ScAl3N4 [Pm-3m], at 12 GPa / DFT (PBE) / lattice constant a 4.149 Å / density 4.228 g/cm³ / mean distance to the nearest neighbour 2.075 Å / shortest distance from Sc to its first shell of neighbours 2.075 Å / longest distance from Sc to its first shell of neighbours 2.075 Å / change in volume -4.653 %
CsMnMo2O8 [P-1] / PBE+U / lattice constant a 5.648 Å / lattice constant b 5.734 Å / lattice constant c 8.526 Å
Ru₃Co₆Cu₅ intermetallic [P3m1], +0.5% axial strain in the [0001] direction / DFT (PBEsol) / lattice constant a 2.553 Å / lattice constant c 28.63 Å / density 10.02 g/cm³ / mean distance to the nearest neighbour 2.485 Å / shortest distance from Co to its first shell of neighbours 2.409 Å / longest distance from Co to its first shell of neighbours 2.553 Å
NbCrSi (niobium chromium silicide) [P6̄2m], +1.6% axial strain in the [112̄0] direction / DFT (PBE) / lattice constant a 6.653 Å / lattice constant c 3.293 Å / density 6.764 g/cm³ / mean distance to the nearest neighbour 2.483 Å / shortest distance from Cr to its first shell of neighbours 2.365 Å / longest distance from Cr to its first shell of neighbours 2.964 Å; vs expt.: unstrained NbCrSi (Fe2P type, P-62m): a = 6.597, c = 3.354 Å, density 6.6 g/cm³ (direct density measurement)
Ag₂BiNbO₆ (silver bismuth niobium oxide) [R3̄], at p = 2 GPa / DFT (PBE) / lattice constant a 5.649 Å / lattice constant c 14.16 Å / density 7.812 g/cm³ / mean distance to the nearest neighbour 2.079 Å / mean distance from the Ag site to its 3 nearest neighbours 2.308 Å
GeSi8C3 [Cm], -1% uniaxial strain along [001] / DFT (PBE) / lattice constant a 9.725 Å / lattice constant b 3.417 Å / lattice constant c 11.88 Å / density 2.840 g/cm³ / mean distance to the nearest neighbour 1.958 Å / shortest distance from C to its first shell of neighbours 1.604 Å
InAuO [P-42m], at 2 GPa / DFT (PBEsol) / lattice constant a 4.992 Å / lattice constant c 9.204 Å / density 9.492 g/cm³ / mean distance to the nearest neighbour 2.076 Å / shortest distance from O to its first shell of neighbours 2.002 Å / longest distance from O to its first shell of neighbours 2.173 Å
C15 CaIr₂ [Fd3̄m] / DFT (PBE) / lattice constant a 7.582 Å / density 12.94 g/cm³ / mean distance to the nearest neighbour 2.835 Å; vs expt.: a = 7.545 Å (C15)
thiospinel zinc thiochromite / DFT (PBE) / lattice constant a 10.03 Å / density 3.916 g/cm³ / mean distance to the nearest neighbour 2.369 Å / shortest distance from Cr to its first shell of neighbours 2.408 Å / longest distance from Cr to its first shell of neighbours 2.408 Å; vs expt.: a = 9.98 Å (spinel), density 4.04 g/cm³ (kalininite)
Cu2Cd [P63/mmc], -1% uniaxial strain along [11-20] / DFT (PBEsol) / lattice constant a 4.974 Å / lattice constant c 15.91 Å / density 9.403 g/cm³ / mean distance to the nearest neighbour 2.583 Å / shortest distance from Cu to its first shell of neighbours 2.428 Å / longest distance from Cu to its first shell of neighbours 2.905 Å; vs expt.: unstrained Cu2Cd (MgNi2 type, P63/mmc): a = 5, c = 16.17 Å
Ga₃Nb₃N₈ (gallium niobium nitride) [Pm] / DFT (PBE) / lattice constant a 8.183 Å / lattice constant b 3.347 Å / lattice constant c 8.242 Å / density 4.963 g/cm³ / mean distance to the nearest neighbour 1.938 Å / β of the conventional cell 117.2 °
manganese diiodide [C2/m], +3.6% axial strain in the [010] direction / rev-vdW-DF2 / lattice constant a 7.037 Å / lattice constant b 4.230 Å / lattice constant c 6.690 Å / density 5.149 g/cm³ / mean distance to the nearest neighbour 2.869 Å / shortest distance from Mn to its first shell of neighbours 2.869 Å; vs expt.: unstrained MnI2 (CdI2 type, P-3m1): density 5.01 g/cm³ (from X-ray lattice parameters, X-ray diffraction)
AlBNSb [Pmm2] / PBE+D3(BJ) / lattice constant a 2.839 Å / lattice constant b 5.444 Å / lattice constant c 8.077 Å / density 4.617 g/cm³ / mean distance to the nearest neighbour 1.768 Å / shortest distance from B to its first shell of neighbours 1.337 Å
Fe₅Co₃Pt₂ intermetallic [P4/mmm] / DFT (PBEsol) / lattice constant a 2.730 Å / lattice constant c 16.05 Å / density 11.75 g/cm³ / mean distance to the nearest neighbour 2.485 Å
CaV₂SiO₆ [C2] / PBE+U / lattice constant a 10.36 Å / lattice constant b 8.876 Å / lattice constant c 5.540 Å / β of the conventional cell 107.9 °
AlInGa₂O₆ (aluminum indium gallium oxide) [P3̄m1], +1% biaxial strain parallel to (0001) / DFT (PBEsol) / lattice constant a 3.243 Å / lattice constant c 11.87 Å / density 5.790 g/cm³ / mean distance to the nearest neighbour 1.966 Å / shortest distance from Ga to its first shell of neighbours 1.873 Å / longest distance from Ga to its first shell of neighbours 1.987 Å
VMoN₂ (vanadium molybdenum nitride) [P3̄m1], +2% axial strain in the [0001] direction / DFT (r2SCAN) / lattice constant a 2.792 Å / lattice constant c 5.578 Å / density 7.715 g/cm³ / mean distance to the nearest neighbour 2.102 Å / shortest distance from V to its first shell of neighbours 2.072 Å / longest distance from V to its first shell of neighbours 2.072 Å
GaAl₂Sb₃ (gallium aluminum antimonide) [I4̄m2], +1% axial strain in the [001] direction / DFT (PBEsol) / lattice constant a 4.341 Å / lattice constant c 18.59 Å / density 4.636 g/cm³ / mean distance to the nearest neighbour 2.664 Å / shortest distance from Al to its first shell of neighbours 2.670 Å / longest distance from Al to its first shell of neighbours 2.672 Å
CuFeP (copper iron phosphide) [P6̄2m], at p = 6 GPa / DFT (PBE) / lattice constant a 5.932 Å / lattice constant c 3.410 Å / density 7.209 g/cm³ / mean distance to the nearest neighbour 2.281 Å / shortest distance from P to its first shell of neighbours 2.230 Å / longest distance from P to its first shell of neighbours 2.491 Å
LaYAl₂O₆ (lanthanum yttrium aluminum oxide) [Imm2] / DFT (PBE) / lattice constant a 5.341 Å / lattice constant b 7.552 Å / lattice constant c 5.358 Å / density 5.805 g/cm³ / mean distance to the nearest neighbour 1.998 Å / shortest distance from O to its first shell of neighbours 1.911 Å
InBSb₂ [P4̄m2], +3% axial strain in the [001] direction / DFT (r2SCAN) / lattice constant a 4.059 Å / lattice constant c 6.377 Å / density 5.836 g/cm³ / mean distance to the nearest neighbour 2.495 Å / shortest distance from B to its first shell of neighbours 2.396 Å / longest distance from B to its first shell of neighbours 2.396 Å
ZrSi₅N₈ [Pm], +3% biaxial strain parallel to (010) / DFT (PBE) / lattice constant a 8.064 Å / lattice constant b 2.970 Å / lattice constant c 8.117 Å / density 3.329 g/cm³ / mean distance to the nearest neighbour 1.787 Å / shortest distance from Si to its first shell of neighbours 1.726 Å
HgZn₂Sn₃P₆ (mercury zinc tin phosphide) [P4̄m2], -2% biaxial strain parallel to (110) / DFT (PBE) / lattice constant a 4.086 Å / lattice constant c 17.07 Å / density 5.093 g/cm³ / mean distance to the nearest neighbour 2.465 Å / shortest distance from Zn to its first shell of neighbours 2.388 Å / longest distance from Zn to its first shell of neighbours 2.388 Å
PtNiSi2 [P21] / DFT (PBEsol) / lattice constant a 5.795 Å / lattice constant b 5.388 Å / lattice constant c 6.873 Å / density 9.592 g/cm³ / mean distance to the nearest neighbour 2.333 Å / β of the conventional cell 90.29 °
CuInAsCl [I2₁2₁2₁], -1% biaxial strain parallel to (100) / DFT (PBEsol) / lattice constant a 5.916 Å / lattice constant b 6.036 Å / lattice constant c 10.71 Å / density 5.013 g/cm³ / mean distance to the nearest neighbour 2.406 Å / shortest distance from Cu to its first shell of neighbours 2.322 Å
PbZnSiS4 [R3m], at 3 GPa / PBE+D3(BJ) / lattice constant a 3.485 Å / lattice constant c 40.90 Å / density 4.968 g/cm³ / mean distance to the nearest neighbour 2.395 Å / shortest distance from Pb to its first shell of neighbours 2.612 Å / longest distance from Pb to its first shell of neighbours 2.612 Å
Sb₂SSeTe [R3m], -0.75% biaxial strain parallel to (0001) / PBE+D3(BJ) / lattice constant a 4.027 Å / lattice constant c 28.43 Å / density 6.014 g/cm³ / mean distance to the nearest neighbour 2.849 Å / shortest distance from S to its first shell of neighbours 2.704 Å / longest distance from S to its first shell of neighbours 2.704 Å
Cs₂LiInCl₆ (cesium lithium indium chloride) [P4/mmm], +2.4% axial strain in the [110] direction / DFT (PBEsol) / lattice constant a 5.188 Å / lattice constant c 10.51 Å / density 3.526 g/cm³ / mean distance to the nearest neighbour 2.702 Å / shortest distance from Cs to its first shell of neighbours 3.428 Å / longest distance from Cs to its first shell of neighbours 3.428 Å
ordered Hf₀.₂₅Zr₀.₇₅Se₂ [P3̄m1] / PBE+D3(BJ) / lattice constant a 7.469 Å / lattice constant c 6.046 Å / density 6.163 g/cm³ / mean distance to the nearest neighbour 2.675 Å / shortest distance from Hf to its first shell of neighbours 2.667 Å / longest distance from Hf to its first shell of neighbours 2.667 Å
LaAgO₃ (lanthanum silver oxide) [Pm3̄m], at p = 10 GPa / DFT (r2SCAN) / lattice constant a 3.989 Å / density 7.714 g/cm³ / mean distance to the nearest neighbour 2.160 Å / shortest distance from Ag to its first shell of neighbours 1.994 Å / longest distance from Ag to its first shell of neighbours 1.994 Å / change in volume -5.189 %
La₂CoNi intermetallic [R3m], at p = 4 GPa / DFT (PBE) / lattice constant a 3.978 Å / lattice constant c 20.42 Å / density 7.040 g/cm³ / mean distance to the nearest neighbour 2.626 Å / shortest distance from Ni to its first shell of neighbours 2.297 Å / longest distance from Ni to its first shell of neighbours 2.297 Å
Sb₂O₂Te [R3m] / rev-vdW-DF2 / lattice constant a 3.750 Å / lattice constant c 24.80 Å / density 6.648 g/cm³ / mean distance to the nearest neighbour 2.496 Å